Calculated properties

Ti3IrCuIn3 (P-6) by HSE06 → DOS within ~0.2 eV of EF 0.535 states/eV per atom